{"formula": "Mo2N(001) slab (β phase, Mo/N termination) with Mo(HI)(NH) adsorbed", "xc": "rev-vdW-DF2", "shortest adsorbate-surface Mo-Mo bond length [Å]": 2.40, "minimum adsorbate–surface N–Mo distance [Å]": 2.14, "internal Mo-I bond length of the adsorbate [Å]": 2.77, "internal I-H bond length of the adsorbate [Å]": 1.72, "internal Mo-N bond length of the adsorbate [Å]": 1.93, "internal N-H bond length of the adsorbate [Å]": 1.02}
{"formula": "O-precovered Mo(110) (8.0 O per nm²) with adsorbed MoOI2", "case": "supercell area of 1.12 nm²", "xc": "rev-vdW-DF2", "remark": "the layer rearranges into a higher form than its reference, and a lower one may exist", "shortest adsorbate-surface Mo-Mo bond length [Å]": 2.48, "minimum adsorbate–surface I–Mo distance [Å]": 2.92, "minimum adsorbate–surface O–Mo distance [Å]": 2.08, "length of the longest Mo-I bond within the adsorbed species [Å]": 3.01, "internal Mo-O bond length of the adsorbate [Å]": 2.09}